HSE06 gives a defect pair of Nb incorporated on the Sn sublattice and Ga incorporated on the Sn sublattice in rutile SnO2 (charge +1, spin 1/2, about Cs symmetry, nucleus: Sn with 6 O at 2.02 to 2.21 Å, 2.21 Å from the atom with the most spin, mean of 2 alike) (remark: the isotropic part lacks core polarization) a principal ¹¹⁹Sn hyperfine value (smallest in size) of 96.4 MHz, a principal ¹¹⁹Sn hyperfine value (middle in size) of 101 MHz and a principal ¹¹⁹Sn hyperfine value (largest in size) of 115 MHz.